First-principles data

compound  case  theory  remark  result
Si(100)-(2×1) with H-Si-Si-H surface dimers  reaction Si-H* + FeCp2 → Si-Fe(C5H5)* + CpH (ligand exchange on a hydrogen-ended surface), surface supercell of 1.18 nm²  HSE06-D3(BJ)//r²SCAN+rVV10  not checked against measurements; a spin crossing wasn't calculated  activation barrier from the adsorbed state 2.16 eV; transition-state energy relative to the separated reactants 1.55 eV; backward barrier, largest climb from a minimum to a saddle 0.17 eV
α-cristobalite SiO$_{2}$(101) surface with 4.9 single silanol groups/nm²  reaction O-H* + GeCl4 + pyridine → O-GeCl3* + pyridine·HCl (first ligand exchange), simulation cell of area 1.63 nm²  RPBE//r²SCAN+rVV10  r2SCAN+rVV10 missed its lab check on barriers  E$_{a}$ (from the adsorbed state) 0.67 eV; transition-state energy relative to the separated reactants 0.80 eV; reverse activation barrier from an intermediate 0.72 eV; overall energy barrier including desorption (largest rise from any state to a subsequent one) 0.80 eV